Computed values

cubic RuPbSrBaO₆ (F-43m) by HSE12s (remark: not the ground state) → calculated VBM–CBM gap 0.00 eV
cubic Li₄HF₃ (Pm-3m) by rSCAN → calculated VBM–CBM gap 7.74 eV
fluorite-type SiO₂ (Fm-3m) by BKS (force field) → energy relative to the P1 phase 586.0 meV per atom
monoclinic AlNiLa (C2/m) by MACE-MPA-0 (machine-learned potential) → volume 21.1 Å3/atom
C10H6Te2 (P-1) by HSE06+D3 → electron effective mass 1.78 m_e
orthorhombic HgCa₂O₃ (Immm) by r2SCAN → calculated minimum vertical band gap 1.819 eV
orthorhombic Co₄ZrHf₂Ge₂Si₂ (Immm) by r2SCAN+rVV10 → near-Fermi-level density of states (DOS, window half-width ≈ 0.4 eV) 0.597 states/eV per atom
orthorhombic SnInLaCa (Amm2) by r2SCAN → bulk modulus B 47 GPa
Sr2HfNbO6 (P4/mmm) by r2SCAN → calculated VBM–CBM gap 0.00 eV
monoclinic CaBaGeS₄ (P2₁/m) by PBEsol → volume 24.8 Å3/atom
PbAl2SnO6 (P4/mmm) by PBEsol → heat of formation -1.98 eV/atom
B19 RhMo, under uniaxial strain of +1.2% in the [100] direction by r2SCAN → calculated VBM–CBM gap 0.00 eV [experimental value: unstrained RhMo (phase not stated): band gap = 0 eV (a metal, no gap)]
ZrScGa4 (P6/mmm) by r2SCAN → near-Fermi-level density of states (DOS, window half-width ≈ 0.2 eV) 0.269 states/eV per atom
FrCs2Ag3Sb2 (R-3m) by PET-MAD-S 1.6 (machine-learned potential) → modulus of rigidity (Hill average) 6.07 GPa, modulus of elasticity (Hill average) 16.25 GPa, elastic modulus C11 26.52 GPa, elastic modulus C12 12.15 GPa, elastic modulus C13 10.94 GPa, elastic modulus C33 30.95 GPa
cubic AlAgPtRu (F-43m) by PBEsol → mean carrier speed at the Fermi energy 2.433 10⁵ m/s, DOS spin polarization near E_F -18.02 %, maximum site-projected spin moment 0.478 μ_B
tetragonal HgPbCdMgSe₄ (I-4), under an applied pressure of 1.5 GPa by PBEsol → calculated VBM–CBM gap 1.01 eV
orthorhombic HgMn₂S₂Te (Imm2) by MACE-MPA-0 (machine-learned potential) (remark: not the ground state) → heat of formation -0.34 eV/atom
Zr2ZnC (P63/mmc) by PET-MAD-S 1.6 (machine-learned potential) → elastic modulus C44 41.12 GPa, Poisson's ratio (Hill) 0.261, aggregate compressional wave velocity V_P 5.557 km/s, polycrystalline shear wave velocity 3.159 km/s, elastic-constant Debye temperature T_D 407.6 K
orthorhombic BaP₂O₄H₄ (Ccce), +1% strain along [001], no Poisson relaxation by GW (G0W0 from PBEsol) → calculated VBM–CBM gap 7.49 eV
Si2PN3 (P21) by r2SCAN → electron effective mass 0.54 m_e
KAgO2 (C2/m) by PBEsol → wavenumber of the lowest-lying optical phonon at the Brillouin zone centre (negative if imaginary) 100.0 cm⁻¹
rhombohedral AlScYLaO₆ (R3), under uniaxial strain of -1.5% in the [11-20] direction by r2SCAN+rVV10 → strain energy E_s 2.133 meV per atom, σ_uniaxial (tensile > 0) -3.505 GPa
cubic GaMn₂S₄ (Fd-3m) by r2SCAN (remark: not the ground state) → heat of formation -0.94 eV/atom
tetragonal Al₂Cd₂Y (I4/mmm) by GAM → volume 21.6 Å3/atom